Hf–W–O glass (22 at.% Hf, 8.5 at.% W and 69.5 at.% O) by r²SCAN+rVV10 (remark: a learned potential made the glass; this method failed its lab check; its conductivities tend to be low) → κAF(300 K) 0.671 W/m·K, heat diffusivity at 300 K 0.294 mm²/s